With r²SCAN+DMFT at 600 K, paramagnetic, we obtain for O8 Re1 Ru1 Si1 (C2221, #20) (double counting: following, kelvin: 600) a paramagnet's gap by DMFT of 0.0 eV, a paramagnet's largest lasting local moment along one axis by DMFT of 1.81 μB and a largest instantaneous local moment along one axis by DMFT of 2.28 μB.
With r2SCAN, we obtain for Mo1 Si2 Zr2 (P4/mbm, #127) a bulk modulus of 172 GPa.
With r²SCAN+rVV10, we obtain for Ge24 Mo1 Na1 Sn6 Te32 (P1, #1) a volume of 28.1 Å³/atom.
With HSE06, we obtain for lithium aluminate (C2/c, #15) a net moment of 0.00 μB/atom.
Calculations on C1 F1 Y1 (C2/m, #12) with a learned potential, on slabs that it relaxed and DFT didn't yield a mean surface energy of the equilibrium shape, from slabs that a learned potential relaxed and DFT didn't of 0.83 J/m², a share of the equilibrium shape on its main form of face, from slabs that a learned potential relaxed and DFT didn't of 43 %, a flatness of the equilibrium shape, from slabs that a learned potential relaxed and DFT didn't of 1.85, an elongation of the equilibrium shape, from slabs that a learned potential relaxed and DFT didn't of 1.12 and a sphericity of the equilibrium shape, from slabs that a learned potential relaxed and DFT didn't of 0.83.
With r²SCAN+rVV10, against HSE06's band edges, we obtain for an interstitial H atom in Be3 Mg1 Po2 Te2 (P-4m2, #115) a defect's deepest level, from the nearer band edge of 0.58 eV, a defect's donor level, below the conduction-band bottom of 1.81 eV, a defect's acceptor level, above the valence-band top of 0.58 eV and a formation energy of interstitial H⁺ at the valence-band top of 1.42 eV.
With r2SCAN, we obtain for Sr2IrTaO6 (P63/mmc) an energy of formation of -2.65 eV/atom.
With r2SCAN, we obtain for Fe1 La1 Mo1 O6 Sr1 (P21, #4) a net moment of 0.30 μB/atom.